* RuYSi (Pnma, no. 62): r2SCAN percent change of axes for 1 percent of volume (a) 0.32, percent change of axes for 1 percent of volume (b) 0.24, percent change of axes for 1 percent of volume (c) 0.44
* SnGe3Te4 (R3m): r²SCAN+rVV10 percent change of axes for 1 percent of volume (a) 0.16, percent change of axes for 1 percent of volume (c) 0.68